DFT results

We ran rev-vdW-DF2 on the band of the symmetric Si-C stretch of CH3 bonded to Si (mixed with the symmetric Si-O stretch of O bonded to two Si; one mode per cell) at the reacting site before the step O-SiMe3* + AlMe2(OiPr) → O-AlMe(OiPr)* + SiMe4 (earlier: SiMe3(NMe2) binds at O-H and loses NMe2 as HNMe2) on Q³ α-cristobalite SiO₂(101) surface (4.9 SiOH nm⁻²) (cell area 1.6 nm²) (remark: such values missed their lab check in r2SCAN+rVV10; less sure, as it couples to atoms that were held) and found that its harmonic wavenumber is 579 cm-1.

We ran GGA-PBEsol on the band of the antisymmetric B-H stretch of BH2 bonded to Si and Sn (one mode per cell) at the reacting site after the step BH3(g) → BH2* + H* (at the two atoms of one dimer (bare Si and bare Sn)) on clean Si(001)-2×1 (2.4 nm² cell) (remark: the product may have lower forms) and found that its harmonic wavenumber is 2531 cm-1.

We ran GGA-PBEsol on the band of the antisymmetric N-H stretch of hydrogen-bonded NH2 bonded to Si (one mode per cell) at the reacting site after the step N-H* + Ru(EtCp)(dmpd) → N-Ru(EtCp)* + Hdmpd (dmpd = 2,4-dimethylpentadienyl) on β-Si₃N₄(0001) surface terminated with 6.0 NH₂ and 6.0 NH per nm² (cell area 1.5 nm²) (remark: such values missed their lab check in r2SCAN+rVV10; the product may have lower forms) and found that its harmonic wavenumber is 3415 cm-1.